| Crystal | System | Theory | Sextet–quartet electronic energy gap, E(sextet) − E(quartet) [eV] |
|---|---|---|---|
| gaseous OsF | name: osmium monofluoride | ωB97M-V//ωB97X-D3(BJ) | 0.22 |
| gaseous ReH3⁺ | quartet, cation of: rhenium trihydride | B2GP-PLYP-D3(BJ)//ωB97X-D3(BJ) | 0.15 |